Calculated properties

Ru(0001) with adsorbed SiF₂ by rev-vdW-DF2 → zero-point energy change on adsorption 0.05 eV, net Bader charge on the adsorbate 0.16 e, work function change on adsorption (one adsorbate per 1.02 nm²) 0.45 eV, highest harmonic wavenumber of the adsorbate 829 cm-1
α-AlF3(01-12) at its sixfold site, ligand transfer F* + Hhfac → hfac* + HF, which hands hfac to a top Al atom (originally bonded to 6 F), 1.92 nm² cell by r2SCAN+rVV10 → zero-point correction to the activation barrier (from the adsorbed state) -0.08 eV, zero-point correction to the transition-state energy (relative to the separated reactants) -0.06 eV, zero-point correction to the adsorption energy before reaction 0.01 eV, zero-point correction to the reaction energy (from the separated reactants to the separated products) -0.11 eV
substitutional Os on the Pt site in freestanding 1T-PtSe₂ monolayer by r2SCAN+rVV10 (remark: such values missed their lab check) → transition level above valence band (+1/0) 0.08 eV, transition level below conduction band (+1/0) 1.49 eV, transition level relative to the vacuum level (+1/0) -5.87 eV, transition level above valence band (0/-1) 1.10 eV, transition level below conduction band (0/-1) 0.47 eV, transition level relative to the vacuum level (0/-1) -4.85 eV
gas-phase DI process e⁻ + W(C₆H₆)(CO)₃ → 2e⁻ + W(CO)₃⁺ + C₆H₆ by r2SCAN-D4//ωB97X-D3(BJ) (remark: not checked against measurements) → thermochemical threshold energy at 0 K 11.43 eV
gas-phase reaction Ti(C5Me5)Et3 → Ti(C5Me5)HEt2 + C2H4 by ωB97M-V//PBE0-D3(BJ) (remark: not checked against measurements) → reaction enthalpy at 298 K 107.3 kJ/mol, Gibbs energy of reaction at 298 K and 1 bar 68 kJ/mol, Gibbs energy of reaction at 500 K and 1 bar 39 kJ/mol, Gibbs energy of reaction at 700 K and 1 bar 10 kJ/mol
P21/c ZrO₂ with 6.25% of the cations replaced by Gd and 6.25% by Nb, stress-free, one quasi-random Zr28Gd2Nb2O64 cell by DFT-LDA → mean static permittivity (at fixed strain) 20.4, lowest principal static permittivity (at fixed strain) 16.4, middle principal static permittivity (at fixed strain) 21.4, highest principal static permittivity (at fixed strain) 23.3
Al(CH₃) adsorbate on the Al/Rh-terminated RhAl(110) facet by r2SCAN+rVV10//rev-vdW-DF2 (remark: the same calculation in rev-vdW-DF2 missed its lab check) → formation energy (against Al(s), CH4(g) and H2(g)) -1.01 eV
CO2 adsorbed on Si-terminated TaSi2(10-12) by rev-vdW-DF2 (remark: this method missed its lab check on binding energies; the surface itself rearranges; some starts fell apart, so it may be short-lived) → harmonic free energy of adsorption at 10 Pa (200 °C) 0.55 eV, harmonic free energy of adsorption at 10 Pa (300 °C) 0.80 eV, harmonic free energy of adsorption at 10 Pa (400 °C) 1.05 eV
reaction Me-amd* → CH3CNCH3* + CH3N* on Ni/Si-terminated NiSi(111), Me-amd: N,N'-dimethylacetamidinate by harmonic transition-state theory on optB88-vdW//rev-vdW-DF2 (remark: the same calculation in rev-vdW-DF2 missed its lab check on barriers) → log10 of the forward rate constant in s⁻¹ (200 °C) 8.6, log10 of the forward rate constant in s⁻¹ (300 °C) 9.4, log10 of the forward rate constant in s⁻¹ (400 °C) 9.9, log10 of the backward rate constant in s⁻¹ (300 °C, per site at unit coverages) 3.5
polycrystalline CsCl-type NiAl interconnect line with no liner, trench twice as deep as wide, 295 K, diffuse walls, grains as long as the conductor is wide by LAK + a Boltzmann-Landauer line model (remark: not checked against measurements; some of the line model's inputs missed their lab checks; the grain boundaries' resistance may not be converged; the grain boundaries' resistance may depend on the cell) → resistance per length (8 nm wide trench) 1850 Ω/μm, resistance per length (10 nm wide trench) 1010 Ω/μm, resistance per length (15 nm wide trench) 344 Ω/μm, resistance per length (20 nm wide trench) 164 Ω/μm, resistance per length (50 nm wide trench) 17.5 Ω/μm
gaseous MoF2(NH2), name: amidodifluoromolybdenum by PBE0-D3(BJ)//ωB97X-D3(BJ) (remark: not checked against measurements; a ground state's spin is unsure) → adiabatic electron affinity 0.62 eV, anion vertical detachment energy 0.66 eV
amorphous SiO₂ with 4.1 OH/nm², reaction O-H* + Si2Cl6 → O-Si(SiCl3)Cl2* + HCl at a full inhibitor layer of (dimethylamino)trimethylsilane (bound by SiMe3(NMe2) + H* → SiC3H9* + C2H7N; 2.8 per nm²), less one molecule per cell,, 1.45 nm² cell by HSE06-D3(BJ)//r2SCAN+rVV10 (remark: not checked against measurements; one patch of a glass that a learned potential made; the slab has a lower form) → transition-state energy (relative to the separated reactants) 0.66 eV, activation barrier (from the adsorbed state) 1.35 eV, shift of the transition-state energy by the inhibitor (inhibited less uninhibited surface, each at its best site) 0.71 eV, reaction energy (from the separated reactants to the adsorbed products) -0.27 eV, reaction energy (from the separated reactants to the separated products) 0.01 eV
surface decomposition of CH₂C(CH)NCH* to CHC(CH)NCH* + H* on the Si termination of CoSi₂(111) by rev-vdW-DF2 → C-H distance in the transition state (breaking bond) 1.68 Å, magnitude of the transition state's imaginary frequency (rigid slab) 789 cm-1, net Bader charge on the adsorbate in the transition state -2.08 e, zero-point correction to the forward barrier -0.18 eV
sapphire (aluminium oxide), Mg-for-Al substitution paired with an Al monovacancy, charge -1, spin 1/2, about C1 symmetry, nucleus: O with 4 Al at 1.85 to 2.08 Å, 2.28 Å from the atom with the most spin by HSE06 hybrid DFT (remark: the ground state is unsure) → principal ¹⁷O hyperfine value (smallest in size) -11.3 MHz, principal ¹⁷O hyperfine value (middle in size) -11.5 MHz, principal ¹⁷O hyperfine value (largest in size) -84.9 MHz, core-polarization part of the isotropic ¹⁷O hyperfine coupling 20.0 MHz
three-coordinated Si defect (2 × Si, 1 × O neighbors) near the interface of Si(001) with a SiO₂/HfO₂ stack, SiO₂ next to the Si, 0.6 Å into the Si from interface 1, the upper (001) face of Si against SiO2 by TASK (remark: one site in one model; the same calculation in HSE06 failed its lab check) → transition level above valence band of Si (+1/0) 0.17 eV
NH₂/NH-terminated a-Si₃N₄ (4.3 NH₂ nm⁻², 4.3 NH nm⁻²), surface N atom (bonded to H and Si, and to Si of the adsorbate; 1.1 Å below the adsorbate-free surface's top heavy atom) beside intact adsorbed SiCl4, coverage 0.86 per nm² by HSE06 ΔSCF on r2SCAN+rVV10 geometries (remark: its lab check passed, but had no case like this; one small patch, and a learned potential made the glass; the surface is metastable, as it has a lower form; a bond of the surface opens) → core-level N 1s binding energy (from the vacuum level of the adsorbate-free surface, calibrated to one measured line) 401.69 eV, core-level N 1s binding-energy shift (relative to the substrate's own line) 0.62 eV